First-principles data

When BeB2Se4 (I-4) is calculated with r2SCAN+rVV10, the magnetic moment per atom is 0.0 μ_B/atom. When ordered SnSb0.5As1.5 (Imm2) is calculated with r2SCAN+rVV10, the magnetic moment per atom is 0.0 μ_B/atom.